At the GGA-PBEsol level, a copper-on-zinc substitution in ordered ZnSnP0.5Sb1.5 (C2, #5) (1 out of 8) shows a substitutional energy of 0.43 eV.
According to MS1, a mercury-on-silver substitution in AgCNS (Pnnm, #58) (1 out of 8) (remark: doubtful: it includes the strain energy of another functional's geometry) has a substitutional energy of 1.09 eV.
At the r²SCAN level, an arsenic-on-nitrogen substitution in Sc2TiSnN (P4/mmm, #123) (1 out of 6) shows a substitutional energy of 3.53 eV.
According to GGA-PBEsol, a zinc-on-nickel substitution in BaNiO3 (P63mc, #186) (1 out of 6) has a substitutional energy of 1.65 eV.
At the MACE-MPA-0 (machine-learned potential) level, an indium-on-scandium substitution in YScPd (P31m, #157) (1 out of 9) shows a substitutional energy of -0.69 eV.
According to r²SCAN, a titanium-on-yttrium substitution in SrYF5 (C2/c, #15) (1 out of 4) (remark: doubtful: two programs disagree under PBEsol) has a substitutional energy of 3.55 eV.
At the r2SCAN+SOC level, a strontium-on-lanthanum substitution (3-fold site) in La7Pt2Te2 (Imm2, #44) (1 out of 21) (remark: doubtful: it includes the strain energy of another functional's geometry) shows a substitutional energy of 0.18 eV.
At the rev-vdW-DF2 level, a selenium-on-germanium substitution in Ge2N2O (Cm, #8) (1 out of 12) (remark: doubtful: it includes the strain energy of another functional's geometry) shows a substitutional energy of 4.44 eV.
According to r²SCAN, a gold-on-gallium substitution in alpha-AgGaO2 (R-3m, #166) (1 out of 7) has a substitutional energy of 6.38 eV.
According to GGA-PBEsol, a bromine-on-iodine substitution (site 1 of 2) in a sheet of ZrI2 (1 out of 24) has a substitutional energy of -0.47 eV.
According to GGA-PBEsol, Hf substituting for Ti (8-fold site) in Ti5NiSb3 (P63/mcm) (1 in 20) has a substitutional energy of 0.31 eV.
According to r²SCAN, a hydrogen-on-oxygen substitution (6-fold site) in Ba3SrNb2O9 (P-3m1, #164) (1 out of 18) has a substitutional energy of 5.07 eV.
At the GGA-PBEsol level, a silver-on-indium substitution in DyCu4In (F-43m, #216) (1 out of 4) (remark: doubtful: the run may have ended in a false, metastable or unconverged electronic or spin state) shows a substitutional energy of 0.21 eV.
At the SevenNet-l3i5 (machine-learned potential) level, a cadmium-on-hafnium substitution in HfNi2Si2 (I4/mmm, #139) (1 out of 5) shows a substitutional energy of 2.58 eV.
According to HSE, a germanium-on-aluminum substitution (site 3 of 4) in In3Al4P6As (Cm, #8) (1 out of 12) (remark: doubtful) has a substitutional energy of 2.37 eV.
At the HSE level, a manganese-on-silicon substitution in tetragonal SiS2 (1 out of 8) (remark: doubtful: it includes the strain energy of another functional's geometry) shows a substitutional energy of 2.37 eV.
At the r²SCAN level, an antimony-on-selenium substitution (site 4 of 8) in ordered Hf0.5Zr0.25Ti0.25Se2 (P1, #1) (1 out of 16) (remark: doubtful: it includes the strain energy of another functional's geometry) shows a substitutional energy of 2.76 eV.
According to HSE, an iodine-on-chlorine substitution in a sheet of TlOCl (1 out of 8) has a substitutional energy of 0.47 eV.
At the PET-MAD-S 1.6 (machine-learned potential) level, an arsenic-on-bismuth substitution in Zr6CuBi2 (P31m, #157) (1 out of 6) shows a substitutional energy of -1.51 eV.
According to N12, Se substituting for O in Bi2CuO4 (P4/ncc) (1 in 16) (remark: not the ground state; doubtful: it includes the strain energy of another functional's geometry) has a substitutional energy of 2.77 eV.
At the optB86b-vdW level, a lead-on-ruthenium substitution in WC-type RuB (1 out of 18) (remark: doubtful: it includes the strain energy of another functional's geometry) shows a substitutional energy of 6.09 eV.
At the r²SCAN level, a niobium-on-zirconium substitution in ZrNi4P2 (P42/mnm, #136) (1 out of 4) shows a substitutional energy of 1.35 eV.
At the MS0 level, an antimony-on-tungsten substitution (site 2 of 2) in ordered NbWS3.5Te0.5 (P3m1, #156) (1 out of 6) (remark: doubtful: it includes the strain energy of another functional's geometry) shows a substitutional energy of 4.01 eV.
At the PET-OMat-S (machine-learned potential) level, an arsenic-on-tin substitution in Y5Sn3 (P63/mcm, #193) (1 out of 12) shows a substitutional energy of -0.67 eV.
According to MACE-MPA-0 (machine-learned potential), a zinc-on-palladium substitution in Ca3Pd4Al4 (I-42m, #121) (1 out of 12) has a substitutional energy of 1.20 eV.
According to r2SCAN+SOC, Pb substituting for Pt (next to 6 Bi) in Pt2Bi3Te (P-3) (1 in 12) (remark: doubtful) has a substitutional energy of 1.26 eV.
At the GGA-PBEsol level, a rhenium-on-germanium substitution (site 1 of 2) in GeSe2 (Fdd2, #43) (1 out of 12) shows a substitutional energy of 1.10 eV.
At the GGA-PBEsol level, Bi substituting for Ti (6-fold site) in Ti2Co (Fd-3m) (1 in 16) shows a substitutional energy of 0.95 eV.
According to rev-vdW-DF2, a bromine-on-selenium substitution (site 1 of 2) in La5AlSe8 (I-4, #82) (1 out of 16) (remark: doubtful: it includes the strain energy of another functional's geometry) has a substitutional energy of 0.30 eV.
At the OFR2 level, a tantalum-on-titanium substitution in Ti2NbSn (P4/mmm, #123) (1 out of 16) (remark: doubtful: it includes the strain energy of another functional's geometry) shows a substitutional energy of 0.38 eV.
At the r²SCAN level, S substituting for Sb (site 6 of 8) in In3GaSb4 (Cm) (1 in 24) (remark: doubtful) shows a substitutional energy of -0.44 eV.
At the r2SCAN+D3(BJ) level, a tin-on-indium substitution in Mg6In2N (P4/mmm, #123) (1 out of 8) shows a substitutional energy of -0.23 eV.